Computed values

α-cristobalite SiO2(101) with 4.9 single silanols per nm², band of the Hf-O stretch of OH bonded to Hf (mixed with the motion of the slab's own bonds; the highest in wavenumber of 3 such; one mode per cell) at the reacting site before the step Hf-O-H* + TiCl4 → Hf-O-TiCl3* + HCl (earlier: HfCl4 binds at O-H and loses Cl as HCl, then H2O replaces the grafted group's Cl with OH, releasing HCl (three times)), 1.6 nm² cell / DFT (PBEsol) (remark: such values missed their lab check in r2SCAN+rVV10; less sure, as it couples to atoms that were held) / harmonic vibrational frequency 700 cm^-1
beta-trisilicon tetranitride [#176], Ge_Si–Si_N center, charge +2, Cs symmetry, local vibrational mode: the 2nd highest of 3, mostly of atoms other than the defect's Si, in a phonon gap / PBEsol at r²SCAN's lattice (remark: its lab check passed, but had no case like this) / harmonic frequency 802 cm^-1
H-terminated Si(100)-(2×1) (one H per dimer atom), gain peak (mostly the antisymmetric deformation of CH3 bonded to N; the higher in wavenumber of 2 such) in the infrared difference spectrum (after less before, reacting groups only, field normal to the surface, 20 cm-1 line width) of the step Si-H* + Hf(NEtMe)4 → Si-Hf(NEtMe)3* + HNEtMe, cell area 1.2 nm² / r²SCAN+rVV10 (remark: the product may have lower forms) / harmonic vibrational frequency 1496 cm^-1
monoclinic HfO2 [P21/c], Mg on Hf's site next to S on O's site, charge +2, at a 3-fold site of O, C1 symmetry, local vibrational mode: the highest of 2, mainly a stretch of O-S / PBEsol at r²SCAN's lattice (remark: its lab check passed, but had no case like this) / harmonic frequency 904 cm^-1